According to DFT (r2SCAN), NaSi2O4(OH) [P1] has a formation energy from the elements of -2.49 eV per atom.
At the DFT (r2SCAN) level, cubic intermetallic Ba<sub>3</sub>Ir<sub>4</sub>Tl<sub>4</sub> [I-43m] shows a formation energy from the elements of -0.22 eV per atom.
According to r2SCAN+U, monoclinic CaNiSe<sub>2</sub>O<sub>6</sub> [C2/c] has a formation energy from the elements of -1.56 eV per atom.
According to r2SCAN+rVV10, monoclinic Tl<sub>2</sub>F<sub>3</sub> (thallium fluoride) [P2<sub>1</sub>/c] has a formation energy from the elements of -1.98 eV per atom.
According to r2SCAN+rVV10, YCuOSe [R-3m] has a formation energy from the elements of -2.17 eV per atom.
According to DFT (r2SCAN), cubic Mn<sub>3</sub>GaN (manganese gallium nitride) [Pm-3m] (spin-unpolarized) has a formation energy from the elements of 0.04 eV per atom.
At the DFT (r2SCAN) level, RhIr3B4 [P63/mmc] shows a formation energy from the elements of -0.28 eV per atom.
At the DFT (r2SCAN) level, quaternary Heusler MnCoRhSn [F-43m] shows a formation energy from the elements of -0.37 eV per atom.
According to DFT (r2SCAN), CaFe2Si2 [I4/mmm] has a formation energy from the elements of -0.35 eV per atom.
According to DFT (PBE), kotulskite (PdTe) has a formation energy from the elements of -0.35 eV per atom. When it is measured, the formation enthalpy is -39 kJ/mol (298 K).
According to r2SCAN+rVV10, rhombohedral MgV<sub>2</sub>N<sub>4</sub> (magnesium vanadium nitride) [R-3m] has a formation energy from the elements of -0.91 eV per atom.
At the DFT (r2SCAN) level, monoclinic NaHF<sub>5</sub>B [Cc] shows a formation energy from the elements of -2.77 eV per atom.
At the DFT (r2SCAN) level, tetragonal ThO<sub>2</sub> (thorium oxide) [P4/nmm] shows a formation energy from the elements of -3.98 eV per atom. In experiments on ThO2 (thorianite, cubic, Fm-3m), the formation enthalpy is -1227 kJ/mol, or -4.2381 eV/atom (298 K).
At the r2SCAN+rVV10 level, orthorhombic Ca<sub>7</sub>Sb<sub>3</sub>ON [Cmmm] shows a formation energy from the elements of -1.65 eV per atom.
At the r2SCAN+U level, Sr2TiReO6 [I4/m] shows a formation energy from the elements of -2.94 eV per atom.
According to r2SCAN+rVV10, tetragonal Sr<sub>2</sub>CuO<sub>4</sub> (strontium copper oxide) [I4/mmm] has a formation energy from the elements of -2.09 eV per atom.